Computed values

With r2SCAN, we obtain for orthorhombic Ge2SiS6 (space group Ibam, orthorhombic) a net moment of 0.00 μB per atom.
Calculations on orthorhombic YMg4Cu (space group Cmmm, orthorhombic) with r2SCAN yield a net moment of 0.00 μB per atom.
With r2SCANh, we obtain for monoclinic Lu6CuIn5O18 (space group Cm, monoclinic) a net moment of 0.00 μB per atom.
With r2SCAN+rVV10, we obtain for monoclinic Sc5Ge2 (space group C2/c, monoclinic) (remark: the magnetic order is undecided) a net moment of 0.00 μB per atom.
Calculations on perovskite RbCaH3 with r2SCAN yield a net moment of 0.00 μB per atom.
With r2SCAN, we obtain for orthorhombic MoRh2 (space group Cmcm, orthorhombic) a net moment of 0.00 μB per atom.
Calculations on rhombohedral TiTa4S10 (space group R3m, rhombohedral) with r2SCAN (remark: the magnetic order is undecided) yield a net moment of 0.18 μB per atom.
Calculations on monoclinic Li2Cr2O7 (space group C2/c, monoclinic) with r2SCAN yield a net moment of 0.00 μB per atom.
With r2SCAN, we obtain for rhombohedral Ag4SnP10 (space group R3m, rhombohedral) a net moment of 0.00 μB per atom.
Calculations on 1T-NbSe2 (space group P-3m1) with r2SCAN+rVV10 yield a net moment of 0.00 μB per atom.
With r2SCAN, we obtain for rhombohedral Sc16InGe15O56 (space group R-3m, rhombohedral) (remark: the magnetic order is undecided) a net moment of 0.01 μB per atom.
Calculations on Rh10GeAs4 (space group R-3m) with r2SCAN yield a net moment of 0.00 μB per atom.